First-principles data

Calculations on the (B_Al–V_Al) defect complex in wurtzite aluminum nitride (minimum-energy configuration at every charge state) with r2SCAN (remark: not checked against measurements) yield a min eig(P_ij), elastic dipole tensor, q = -3, E_F − E_VBM = 0 (positive for expansion) of -27.4 eV, a P_2 (principal elastic dipole components ordered P_1 ≤ P_2 ≤ P_3, positive = expansive), q = -3, E_F = E_VBM of 6.4 eV and a maximum eigenvalue of the elastic dipole tensor P_ij for q = -3 and E_F = E_VBM (positive = expansive) of 12.7 eV. With r2SCAN, we obtain for the Mg–vacancy pair moving on the Zn sublattice in wurtzite zinc oxide (path: the lowest for long-range travel within one plane, charge -2) (remark: not checked against measurements) a migration barrier of 1.01 eV. With HISS, we obtain for near-interface Ge dangling bond (back bonds: 2 Ge, 1 O) in Al2O3 on Ge(001) (0.3 Å into the Ge from interface 2, the lower (001) face of Ge against Al2O3, total charge +1, reaction: Ge-H → bare Ge + H in a nearby bond) (remark: one path at one site in one model; a route with other bond changes is lower; a carrier stays in the bands, so the reacting atoms have another charge; not checked against measurements) a barrier for the forward reaction of 2.18 eV and a reverse barrier of 0.45 eV. With PBEsol on HSE06 geometries, we obtain for S on O's site in InGaZnO4 in P2/m (Ga and Zn ordered in rows, charge +3, spin 1/2, on the O site with 3 In and 1 Zn at a mean 2.12 Å, about C1 symmetry, nucleus: Zn with 3 O at 1.85 to 1.99 Å and 1 S at 2.37 Å, 2.37 Å from the atom with the most spin) (remark: this charge is never the stable one; the sign means little, as η is near 1) a zinc-67 nuclear quadrupole coupling constant (NQCC) of 39.7 MHz. With r²SCAN ΔSCF, we obtain for a Zn atom (neighbours O at 1.90, 1.92, 1.96 and 2.09 Å; nearest metal Ga at 2.99 Å) in amorphous In-Ga-Zn oxide (In:Ga:Zn = 2:3:1) (defect-free, quenched sample 1) (remark: not checked against measurements; a learned potential made the glass) a ΔE_B(Zn 2p) with respect to the pristine-film Zn average of 0.15 eV. Calculations on Ir on Hf's site in monoclinic HfO2 in P21/c (net spin 0 μB at charge -5 and 1 μB at charge -6, in a metastable form at charge -5) with r2SCAN (remark: the same atoms are lower as another defect; an unsure charge correction; one charge would lose its carrier to a band; this method missed its lab check) yield a (−5/−6) transition level above the valence band of 4.79 eV and a (−5/−6) transition level below the conduction band of -0.20 eV. Calculations on an isolated pair of neutral Br and Ba atoms (lowest electronic state found, relative to the separate atoms) with scalar-relativistic ωB97M-V (remark: not checked against measurements) yield an interaction energy at a separation of 0.7 Å of 955.5 eV, an interaction energy at a separation of 0.8 Å of 580.5 eV, an interaction energy at a separation of 0.9 Å of 369.4 eV, an interaction energy at a separation of 1 Å of 246.4 eV, an interaction energy at a separation of 1.1 Å of 169.2 eV and an interaction energy at a separation of 1.2 Å of 117.7 eV. With CCSD(T)//ωB97X-D3(BJ), we obtain for the gas-phase dissociative ionization e⁻ + SnH3(OiPr) → SnH2(OiPr)⁺ + H + 2 e⁻ (remark: not checked against measurements) a thermochemical threshold E_th(0 K) of 10.27 eV. Calculations on the AbA BaB stacking configuration of the H-MoSTe-on-WSe2 bilayer (S-Mo-Te, S facing WSe2) (registry given bottom first, anions in caps, strained to a shared lattice constant a) with HSE06 on r²SCAN+rVV10 geometries (remark: not checked against measurements) yield a calculated VBM–CBM gap of 0.8 eV. Calculations on CaNi2Si in P63/mmc with LAK (remark: not checked against measurements) yield a product of bulk resistivity and electron mean free path for current along a, with constant mean free path of 7.55 ×10⁻¹⁶ Ω m², a resistivity–mean free path product for transport along c, constant-λ approximation of 34.7 ×10⁻¹⁶ Ω m² and a ρλ averaged over directions at constant λ of 10.2 ×10⁻¹⁶ Ω m². With r2SCAN, we obtain for H_i in ZrN (zirconium nitride) in No. 225 (in equilibrium with H2 at 1 bar, compound phases excluded) (remark: not checked against measurements) a log10 of the hydrogen solubility (atoms per host atom) at 100 °C of -23.0, a log10 of the hydrogen solubility (atoms per host atom) at 400 °C of -14.4 and a log10 of the hydrogen solubility (atoms per host atom) at 800 °C of -10.4. With r²SCAN+rVV10//rev-vdW-DF2, we obtain for the reaction cyclo[C(CH2CH3)CH(O)CHCHCHCH]* → PhEt* + O* on Ru(10-11) (PhEt: ethylbenzene) (remark: not checked against measurements) a reaction energy relative to isolated adsorbed species, without coadsorbate interactions of -1.32 eV. With r²SCAN ΔSCF, we obtain for an O atom (of a hydroxyl; neighbours Zn at 2.07 Å (which has 4 O), In at 2.12 Å (5 O); H at 0.974 Å; 0.97 Å from the defect) at interstitial H (charge +1; as a hydroxyl; nearest metals Zn at 2.4 Å, Zn at 2.5 Å, In at 2.6 Å, Ga at 2.6 Å and In at 2.7 Å) in amorphous In-Ga-Zn-O (In:Ga:Zn = 1:3:2) (remark: a learned potential made the glass; without the cell's charged background, about 0.2 eV higher per unit of positive charge) a ΔE_B(O 1s) with respect to the pristine-film O average of 0.85 eV. Calculations on the reaction BC* → B* + C* on Al/Rh-terminated RhAl(110) with rev-vdW-DF2 yield a TS B···C distance (bond cleavage) of 2.29 angstrom, an imaginary frequency of the transition state (magnitude, rigid slab) of 227 cm^-1, a Q_ads^TS (Bader, net) of -1.55 e and a ZPE(TS) − ZPE(reactant state) of -0.06 eV. With HSE06-D3(BJ)//r²SCAN+rVV10 with a ωB97M-V cluster correction, we obtain for the reaction SiCl2(g) + H* → SiHCl2* (insertion in a surface bond) at a surface C atom on hydrogen-terminated 4H-SiC(000-1) surface (cell cross-section 0.98 nm² parallel to the surface) (remark: not checked against measurements) an E_a (relative to the adsorbed state) of 2.07 eV, a saddle-point energy relative to the separated reactants of 1.64 eV, a reverse barrier of 3.73 eV and an overall energy barrier (largest rise from any state to a later one) of 2.07 eV. Calculations on Cu at the Ir(111)/α-quartz SiO2(0001) coincidence interface with O-terminated SiO2 (interfacial solute density of one atom per 0.83 nm², 13:4 surface cells in coincidence at 13.9°, SiO2 side strained by -0.4% and -0.4%) with PBEsol (remark: not checked against measurements; an idealized interface, with no sites tried inside the SiO2; the partner has distorted) yield an E_seg at the most favorable segregation site, relative to a substitutional site in bulk Ir (negative if bound) of -0.98 eV.